## Al2AsP (P-4m2, no. 115), Ni-on-Al substitution
r2SCAN with HSE06 band edges results
number of singly occupied orbitals in the +1 charge state: 2
number of singly occupied orbitals in the 0 charge state: 3
number of singly occupied orbitals in the -1 charge state: 2

## scheelite-type barium molybdate (I41/a, no. 88), Mo vacancy
r2SCAN with HSE06 band edges results
number of singly occupied orbitals in the +2 charge state: 2
number of singly occupied orbitals in the +1 charge state: 1
number of singly occupied orbitals in the 0 charge state: 2
number of singly occupied orbitals in the -1 charge state: 1
number of singly occupied orbitals in the -2 charge state: 0.00
number of singly occupied orbitals in the -3 charge state: 1

## beta-MgMoO4 (C2/m), interstitial O
r2SCAN with HSE06 band edges results
remark: further charges may be stable
number of singly occupied orbitals in the +2 charge state: 0.00
number of singly occupied orbitals in the +1 charge state: 1
number of singly occupied orbitals in the 0 charge state: 0.00
number of singly occupied orbitals in the -2 charge state: 0.00

## Pb2ZrTiO6 (PZT 50/50) (R3m, no. 160), Ru-on-Ti substitution
r2SCAN with HSE06 band edges results
number of singly occupied orbitals in the +4 charge state: 0.00
number of singly occupied orbitals in the +3 charge state: 1
number of singly occupied orbitals in the +2 charge state: 2
number of singly occupied orbitals in the +1 charge state: 3
number of singly occupied orbitals in the 0 charge state: 2
number of singly occupied orbitals in the -1 charge state: 1

## CsDyS4 (P4/nbm, no. 125), Br-on-S substitution
r2SCAN+rVV10 with HSE06 band edges results
number of singly occupied orbitals in the +1 charge state: 0.00
number of singly occupied orbitals in the 0 charge state: 1
number of singly occupied orbitals in the -1 charge state: 0.00

## SrCaZnP2 (Cmc21, no. 36), Cr-on-Zn substitution
r2SCAN with HSE06 band edges results
number of singly occupied orbitals in the +1 charge state: 3
number of singly occupied orbitals in the 0 charge state: 4
number of singly occupied orbitals in the -1 charge state: 5

## CaAlTaO5 (C2/c), Ta vacancy
r2SCAN with HSE06 band edges results
number of singly occupied orbitals in the +3 charge state: 0.00
number of singly occupied orbitals in the +1 charge state: 0.00
number of singly occupied orbitals in the 0 charge state: 1
number of singly occupied orbitals in the -1 charge state: 0.00
number of singly occupied orbitals in the -3 charge state: 0.00
number of singly occupied orbitals in the -4 charge state: 1

## LiNb3O8 (lithium triniobate) (Cmcm, no. 63), Cl-on-O substitution, site 4c at 0 0.92 0.25
r2SCAN with HSE06 band edges results
remark: further charges may be stable
number of singly occupied orbitals in the +1 charge state: 0.00
number of singly occupied orbitals in the 0 charge state: 1